Calculated properties

crystal, space group, method, remark, result, experimental value
zircon-type lutetium orthophosphate, No. 141, HSE06, -, calculated band gap 8.0 eV, band gap 8.27 eV (approximate value)
NaLi2Sb, F-43m, r2SCAN, -, volume 21 Å³/atom, -
barium selenite (BaSeO3), No. 221, r2SCAN+rVV10, -, volume 14 Å³/atom, -
Sn2Cu2Th, No. 129, r2SCAN, -, volume 21 Å³/atom, -
spinel cadmium gallium oxide, No. 227, r2SCAN, -, net spin moment 0.0 μB per atom, -
Sc2CN, No. 166, r2SCAN, the magnetic order is undecided, net spin moment 0.1 μB per atom, -
Al2ScLi, No. 216, r2SCAN, -, net spin moment 0.0 μB per atom, -
InZn4Cu3Pd2, No. 160, r2SCAN, -, net spin moment 0.0 μB per atom, -
AuNa2P, No. 63, r2SCAN, -, clamped-ion dielectric permittivity ε(∞) 10.43; minimum optical vibrational frequency 46 cm-1; frequency of the highest optical mode at the Γ point (LO–TO splitting included) 344 cm-1; frequency of Na vibrating in phase with its periodic images 147 cm-1, -
TaPaC2, No. 166, isotropic Eliashberg theory in PBEsol, -, superconducting Tc within the isotropic approximation to Eliashberg theory 0.0 K, -
ordered Ga0.5Al0.5H3, No. 148, r2SCAN, -, ρ_calc 2.50 g/cm3; cohesive energy of the solid 2.46 eV per atom, -
Pd2Te4Se3, No. 157, LDA, -, ρ_calc 7.72 g/cm3; DOS(EF) 0.52 per eV per atom, -
TaYN2, No. 194, r2SCAN, -, net spin moment 0.0 μB per atom, -
WNb, No. 129, r2SCAN, -, r2SCAN resistivity of a square wire of width 8 nm at room temperature 15.1 micro-ohm cm, -
K3P4F3, No. 10, an optimally tuned hybrid (PBE-based), -, calculated difference between the minimum direct gap and the fundamental gap with the optimally tuned hybrid functional 0.19 eV; tuned percentage of short-range HF exchange 45.5 %; spread of the WF selected for tuning 0.67 Å², -
NaLa(SO4)2·H2O, P3121, r2SCAN, -, ρ_calc 3.30 g/cm3; signed distance to the hull of all other phases (positive above) -1 meV/atom; cohesive energy of the solid 4.76 eV per atom, -